DFT results

| formula | space group | case | method | remark | result |
|---|---|---|---|---|---|
| YCuF6 | #166 | - | DFT-PBEsol | doubtful: the gap is so narrow that the bands may be inverted | directional harmonic mean hole mass ⟨1/mh*⟩⁻¹ 1.431 m_e |
| C12H6N2O2S2 | #14 | external pressure of 4 GPa | rSCAN | doubtful | directional harmonic mean hole mass ⟨1/mh*⟩⁻¹ 2.573 m_e |
| Zn2SiSe4 | I-42d | - | DFT-r2SCAN | - | directional harmonic mean hole mass ⟨1/mh*⟩⁻¹ 1.269 m_e |
| Hf2N2O | #12 | +2% biaxial (001) strain at constant perpendicular cell length | DFT-r2SCAN | - | directional harmonic mean hole mass ⟨1/mh*⟩⁻¹ 0.901 m_e; elastic strain energy 14.34 meV per atom; mean biaxial stress (tension positive) 9.645 GPa |
| GeH3Cl | #36 | (001) biaxial strain, ε = -1% | HSE06+D3 | doubtful | directional harmonic mean hole mass ⟨1/mh*⟩⁻¹ 1.595 m_e |
| YHCl2 | #194 | uniaxial strain ∥ [1-100]: +1%, transverse dimensions constant | DFT (LDA) | - | directional harmonic mean hole mass ⟨1/mh*⟩⁻¹ 1.705 m_e |
| Sr2HfTiO6 | #87 | shear strain of +4.5% between the [001] and [110] directions | DFT-HSE06 | doubtful | directional harmonic mean hole mass ⟨1/mh*⟩⁻¹ 1.647 m_e |
| BeMnS2 | #122 | - | DFT-PBEsol | - | directional harmonic mean hole mass ⟨1/mh*⟩⁻¹ 1.358 m_e; maximum spin magnetic moment on a single atom 3.920 μB; median optical excitation energy 4.967 eV |
| CO2 | #205 | external pressure of 1 GPa | MS2 | - | directional harmonic mean hole mass ⟨1/mh*⟩⁻¹ 4.468 m_e |
| PbMg7S6Se2 | #156 | - | r2SCAN+rVV10 | - | directional harmonic mean hole mass ⟨1/mh*⟩⁻¹ 4.212 m_e |
| thiogallate-type CdAl2Se4 | - | - | DFT-r2SCAN | doubtful | directional harmonic mean hole mass ⟨1/mh*⟩⁻¹ 1.118 m_e |
| VCoSi | F-43m | - | r2SCAN+rVV10 | doubtful | directional harmonic mean hole mass ⟨1/mh*⟩⁻¹ 0.727 m_e |
| Au2CO3 | #11 | - | DFT-r2SCAN | - | directional harmonic mean hole mass ⟨1/mh*⟩⁻¹ 1.130 m_e |
| Cu2SiSe3 | #9 | (010) biaxial strain, ε = +2.25% | DFT-PBEsol | doubtful: the gap is so narrow that the bands may be inverted | directional harmonic mean hole mass ⟨1/mh*⟩⁻¹ 0.386 m_e |
| MoH3F3 | #160 | external pressure of 8 GPa | rMS-RPBEl | - | directional harmonic mean hole mass ⟨1/mh*⟩⁻¹ 1.513 m_e |
| Ba2Si3O8 | P21 | -0.75% biaxial strain in the (001) plane | DFT-PBEsol | doubtful | directional harmonic mean hole mass ⟨1/mh*⟩⁻¹ 4.718 m_e |
| LaBiAl2O6 | P4/mmm | - | DFT-r2SCAN | doubtful | directional harmonic mean hole mass ⟨1/mh*⟩⁻¹ 1.232 m_e |
| C18H12F4 | #2 | +1% uniaxial strain parallel to [010] | non-SCC DFTB+LJ (tight binding) | doubtful | directional harmonic mean hole mass ⟨1/mh*⟩⁻¹ 3.256 m_e |
| InGaAl3Sb5 | #8 | +1.6% biaxial (001) strain at constant perpendicular cell length | r2SCAN+rVV10 | - | directional harmonic mean hole mass ⟨1/mh*⟩⁻¹ 0.134 m_e |
| C4H12F4O2Se2Sn2 | #2 | external pressure of 0.5 GPa | r2SCAN+D3(BJ)-ATM | - | directional harmonic mean hole mass ⟨1/mh*⟩⁻¹ 2.183 m_e |
| Mn2V2O7 | #15 | - | DFT-r2SCAN | doubtful | directional harmonic mean hole mass ⟨1/mh*⟩⁻¹ 1.151 m_e |
| BTe | #42 | shear strain of +1.12% between the [010] and [100] directions | r2SCAN+rVV10 | doubtful | directional harmonic mean hole mass ⟨1/mh*⟩⁻¹ 0.278 m_e |
| Sr2Y2O5 | #123 | in the unit cell of Sr2Sc2O5 | DFT-r2SCAN | doubtful | directional harmonic mean hole mass ⟨1/mh*⟩⁻¹ 1.176 m_e |
| SrO6Br2 | #15 | - | rMGGAC | - | directional harmonic mean hole mass ⟨1/mh*⟩⁻¹ 2.388 m_e |